Computed values

PET-OMAD-S (machine-learned potential) run on Al4PAs2Sb [Pmm2] finished: volume per atom = 23.6 A^3/atom